We ran r2SCAN + SOC on Ge4As2Te7 in R-3m and found that its r2SCAN gap with the coupling is 0.00 eV.
We ran r2SCAN + SOC on C11H7ClO3 in P-1 and found that its r2SCAN gap with the coupling is 2.61 eV.
We ran r2SCAN + SOC on CsTlRuBr6 in P312 and found that its r2SCAN gap with the coupling is 0.72 eV.
When BaB2O3(OH)2 in P2/c is calculated with r2SCAN + SOC, the r2SCAN gap with the coupling is 5.55 eV.